First-principles data

Formula; Space group; Theory; Average volume per atom [Å^3/atom]
Sr4WFe3O12; P4/mmm; MACE-MPA-0 (machine-learned potential); 12.6